First-principles data

Compound; Theory; Remark; Migration energy of the Cu self-interstitial atom (SIA) in the [11-2] direction [eV]
Cu self-diffusion along the Σ9 (111)/(-1-15)[1-10] asymmetric tilt grain boundary in fcc Cu; r2SCAN; "this method missed its lab check; may depend on the cell's width"; 1.38